Computed values

Q: What does transition-state theory on optB88-vdW//r2SCAN+rVV10 give for HfCl4 adsorbed on a full inhibitor layer of octylphosphonic acid (bound by OctPO3H2 + OH* → PC8H17O3* + H* + H2O; 5.0 per nm²) on a-HfO2 (6.7 OH/nm²) (supercell area of 1.19 nm²) (remark: not checked against measurements; one patch of a glass that a learned potential made; the reference layer relaxed to a lower form; with estimated vibrations)?
A: The log10 of the rate constant of molecular desorption in s⁻¹ (150 °C) is 11.9 and the log10 of the rate constant of molecular desorption in s⁻¹ (250 °C) is 12.8.